r2SCAN+rVV10 run on Ba₂Zn₂Sb₂O in P6₃/mmc, hexagonal finished: mean electron mass = 0.28 m_e
r2SCAN+U run on MgMn₃TiO₈ in P1, triclinic finished: mean electron mass = 2.10 m_e
r2SCAN+rVV10 run on C₂₂H₂₂Ag₂N₈O₆S₂ in P-1, triclinic finished: mean electron mass = 9.80 m_e
r2SCAN+rVV10 run on KLiAgCl₃ in P2₁/m, monoclinic finished: mean electron mass = 0.58 m_e
r2SCAN+rVV10 run on Ca₂YAgSe₄ in P2/m, monoclinic finished: mean electron mass = 0.47 m_e
r2SCAN+rVV10 run on BaSrCa2S4 in Imma finished: mean electron mass = 0.48 m_e
r2SCAN+rVV10 run on Rb₂LiSrCl₅ in Cmc2₁, orthorhombic finished: mean electron mass = 0.49 m_e
r2SCAN+rVV10 run on KTlCl4 in I41/a finished: mean electron mass = 0.74 m_e
r2SCAN+U run on Li8Mn2Fe2O11 in P1 finished: mean electron mass = 17.00 m_e
DFT (r2SCAN) run on TlSrGaF₆ in P312, trigonal finished: mean electron mass = 0.80 m_e
DFT (r2SCAN) run on AuSbO4 in C2/c finished: mean electron mass = 4.80 m_e
r2SCAN+rVV10 run on C₁₈H₈N₄O₂ in C2/m, monoclinic finished: mean electron mass = 2.40 m_e
r2SCAN+rVV10 run on Rb₃Pm₂HoSe₆ in C2/m, monoclinic finished: mean electron mass = 0.53 m_e
DFT (r2SCAN) run on Tl₂RhF₅ in C2/c, monoclinic finished: mean electron mass = 2.30 m_e
DFT (r2SCAN) run on CsSn₂(AsO₄)₃ in R-3c, rhombohedral finished: mean electron mass = 0.35 m_e
r2SCAN+rVV10 run on Rb₂ZnI₄ in P2₁/m, monoclinic finished: mean electron mass = 0.47 m_e
r2SCAN+rVV10 run on SrCuSbTe₃ in P2₁/m, monoclinic finished: mean electron mass = 0.26 m_e
r2SCAN+rVV10 run on C₁₂H₉FOS₂ in P2₁, monoclinic finished: mean electron mass = 5.60 m_e
r2SCAN+rVV10 run on BaAgAuGeS₄ in C2, monoclinic finished: mean electron mass = 0.44 m_e
r2SCAN+rVV10 run on C22H36N2O8S2 in P-1 finished: mean electron mass = 5.10 m_e
r2SCAN+rVV10 run on K₆PdAs₂ in R-3m, rhombohedral finished: mean electron mass = 0.25 m_e
DFT (r2SCAN) run on SrSO₄ in I4₁/a, tetragonal finished: mean electron mass = 0.47 m_e
DFT (r2SCAN) run on AcRhH₆ in R-3m, rhombohedral finished: mean electron mass = 0.53 m_e
DFT (r2SCAN) run on AgZn₃F₈ in Cm, monoclinic finished: mean electron mass = 7.00 m_e
DFT (r2SCAN) run on CsGaH2 in Pnma finished: mean electron mass = 0.63 m_e
r2SCAN+rVV10 run on PaS₂Cl in Cmcm, orthorhombic finished: mean electron mass = 6.80 m_e
DFT (r2SCAN) run on AgPuO3 in Pnma finished: mean electron mass = 3.90 m_e
DFT (r2SCAN) run on Cs2KRuO4 in I-4 finished: mean electron mass = 19.00 m_e
DFT (r2SCAN) run on Rb2CaV2O7 in P21/c finished: mean electron mass = 23.00 m_e
DFT (r2SCAN) run on B1 LiBr finished: mean electron mass = 0.37 m_e
DFT (r2SCAN) run on Fr2RbIrF6 in Fm-3m finished: mean electron mass = 2.50 m_e
r2SCAN+U run on PbV₂(P₂O₇)₂ in P-1, triclinic finished: mean electron mass = 19.00 m_e